Ba2Fe2OSe2F2 (space group I4/mmm) | PBEsol+DMFT | calculated band gap 1.9 eV
TaRh2Al (space group P4/mmm) | LAK | mean density of states in a window of roughly ±0.2 eV centred on E_F 0.456 states/eV per atom | mean Fermi velocity ⟨v_F⟩ 6.420 10⁵ m/s
Co4Au5In (space group P4/mmm) | r²SCAN (remark: doubtful: it relaxed to a cell whose proportions differ from the given one's by over 8%) | mean density of states in a window of roughly ±0.2 eV centred on E_F 0.512 states/eV per atom | spin polarization near the Fermi level -45.80 % | highest spin magnetic moment among all atomic sites 2.124 Bohr magnetons
C4H10N4S2 (space group P-1), external pressure of 4 GPa | PET-MAD-S 1.6+D3(BJ) (machine-learned potential) | atomic volume 8 Å³/atom
MgLa3O (space group Pm-3m), -1% axial strain in the [001] direction | HSE | mean density of states in a window of roughly ±0.2 eV centred on E_F 0.548 states/eV per atom
Ti4O5 (space group I4/m) | MS-B86bl | atomic volume 10 Å³/atom
HfZrGeSe6 (space group P3m1) | LAK (remark: doubtful: it includes the strain energy of another functional's geometry) | E_f -0.5 eV per atom
InSnSb (space group F-43m) | GGA-PBEsol | E_f 0.2 eV per atom
RhGa2Al6 (space group P-62m) | MACE-MPA-0 (machine-learned potential) | atomic volume 16 Å³/atom
Pb3SnSeTe2S (space group C2) | HSE (remark: doubtful: the cells may differ in a second way, such as a distortion that only some of them made, so their differences needn't come from the stated change) | relative energy taking the Pmm2 atomic ordering with 46% unlike-species pairs as zero -4.686 meV per atom
Na2SeS (space group P63mc) | r²SCAN | atomic volume 23 Å³/atom
CaNbVO6 (space group P-1), P-1-type order, 67% pairs of dissimilar atoms | LDA (remark: doubtful: it includes the strain energy of another functional's geometry) | E_f -3.0 eV per atom
RhNiTi2Al4 (space group Imm2) | SevenNet-0 (machine-learned potential) (remark: doubtful: it relaxed to a cell whose proportions differ from the given one's by over 8%) | atomic volume 15 Å³/atom
Sc3As4 (space group I-43d), on the lattice of U3As4 | GGA-PBEsol | average distance from each atom to its closest neighbor 2.858 Å | average Sc-site bond length (8 nearest neighbors) 2.896 Å
LaZnSb (space group P63/mmc) | HSE | mean density of states in a window of roughly ±0.4 eV centred on E_F 0.337 states/eV per atom
MnIr2Ge (space group Fm-3m) | r²SCAN | net magnetic moment μ 1.3 μB/atom
SiTe (space group Cmc21), started as P21 | BEEF-vdW | atomic volume 30 Å³/atom
Ba2Sr2Se3Te (space group I4/mmm), at 4 GPa | HSE | lattice constant a 6.421 Å | lattice parameter c 12.70 Å | density 5.165 g/cm3 | average distance from each atom to its closest neighbor 3.141 Å | d_min(Ba–first shell) 3.175 Å | distance from barium to the furthest atom in its first coordination sphere 3.211 Å
NiCu2 (space group C2/m), at 16 GPa | r²SCAN | lattice constant a 8.081 Å | b-axis length 2.446 Å | lattice parameter c 6.881 Å | density 10.02 g/cm3 | average distance from each atom to its closest neighbor 2.413 Å | first-shell ⟨d⟩ at the Cu site 2.483 Å
Mn4Ni5 (space group I4/mmm) | MEAM (force field) (remark: not the ground state) | atomic volume 12 Å³/atom
NaGeP (space group R3m) | r²SCAN | m_e* 0.29 mₑ
Co3Ni5 (space group I-4m2), fixed Rh3Ni5 cell | LDA | net magnetic moment μ 1.1 μB/atom
ordered GeS0.5Te0.5 (space group R3m), (0001)-plane biaxial strain: +1.5% | optB86b-vdW | strain energy 3.180 meV per atom | average in-plane stress (tensile positive) 1.429 GPa
LaV2Si2C (space group P4/mmm), on the lattice of LaW2Si2C | r²SCAN | mean density of states in a window of roughly ±0.2 eV centred on E_F 0.675 states/eV per atom